Fe2TcAl (space group Fm-3m), (110) facet by r²SCAN => E_surf 2.17 J m-2